DFT results

According to PBE0-D3(BJ), gaseous TaCl4(dmae) (dmae: 2-dimethylaminoethoxo) has a shortest Ta-Cl distance, centre to ligand of 2.278 Å, a maximum centre–ligand Ta–Cl bond distance of 2.355 Å, a R(Ta-O), central atom-ligand of 1.870 Å, a R(Ta-N), central atom-ligand of 2.471 Å, an intrinsic atomic orbital (IAO) charge of the central Ta atom of 1.43 e and an atoms-in-molecules (AIM) charge of the central Ta atom of 2.73 e. At the PBE0-D3(BJ) level, gaseous TaCl4(iPr-amd) (iPr-amd: N,N'-diisopropylacetamidinato) shows a shortest Ta-Cl distance, centre to ligand of 2.309 Å, a maximum centre–ligand Ta–Cl bond distance of 2.342 Å, a shortest Ta-N distance, centre to ligand of 2.115 Å, a maximum centre–ligand Ta–N bond distance of 2.136 Å, an intrinsic atomic orbital (IAO) charge of the central Ta atom of 1.41 e and an atoms-in-molecules (AIM) charge of the central Ta atom of 2.72 e. At the ωB97X-D3(BJ) level, gaseous TaCl4(OMe)⁻ (doublet, anion of: tetrachloro(methoxo)tantalum) shows a center-to-ligand d_min(Ta–Cl) of 2.360 Å, a longest Ta(center)–Cl(ligand) distance of 2.436 Å, a d(Ta–O) of 1.869 Å, a θ_min(Cl–Ta–Cl) of 89 degrees, a largest Cl–Ta–Cl bond angle of 179 degrees and a Cl-Ta-O bond angle (min.) of 88 degrees. At the ωB97X-D3(BJ) level, gaseous TaCl5(py)⁺ (doublet, cation of: pentachloro(pyridine)tantalum) shows a center-to-ligand d_min(Ta–Cl) of 2.244 Å, a longest Ta(center)–Cl(ligand) distance of 2.452 Å, a d(Ta–N) of 2.302 Å, a θ_min(Cl–Ta–Cl) of 63 degrees, a largest Cl–Ta–Cl bond angle of 156 degrees and a Cl-Ta-N bond angle (min.) of 81 degrees. At the ωB97X-D3(BJ) level, gaseous TaCl5(NCMe)⁻ (doublet, anion of: (acetonitrile)pentachlorotantalum) shows a center-to-ligand d_min(Ta–Cl) of 2.357 Å, a longest Ta(center)–Cl(ligand) distance of 2.423 Å, a d(Ta–N) of 2.236 Å, a θ_min(Cl–Ta–Cl) of 90 degrees, a largest Cl–Ta–Cl bond angle of 176 degrees and a Cl-Ta-N bond angle (min.) of 81 degrees. According to PBE0-D3(BJ), gaseous TaCl4(OtBu) has a shortest Ta-Cl distance, centre to ligand of 2.299 Å, a maximum centre–ligand Ta–Cl bond distance of 2.344 Å, a R(Ta-O), central atom-ligand of 1.794 Å, an intrinsic atomic orbital (IAO) charge of the central Ta atom of 1.44 e and an atoms-in-molecules (AIM) charge of the central Ta atom of 2.72 e. According to ωB97X-D3(BJ), gaseous TaCl4(NC4H8) (name: tetrachloro(pyrrolidino)tantalum) has a center-to-ligand d_min(Ta–Cl) of 2.309 Å, a longest Ta(center)–Cl(ligand) distance of 2.336 Å, a d(Ta–N) of 1.897 Å, a θ_min(Cl–Ta–Cl) of 88 degrees, a largest Cl–Ta–Cl bond angle of 172 degrees and a Cl-Ta-N bond angle (min.) of 94 degrees. At the ωB97X-D3(BJ) level, gaseous TaCl5(AsH3)⁺ (doublet, in loosely held pieces, cation of: (arsine)pentachlorotantalum) (remark: DFT may falsely share the charge between the ion's pieces) shows a shortest d(Ta–Cl) of 2.232 Å and a d(Ta–As) of 4.278 Å.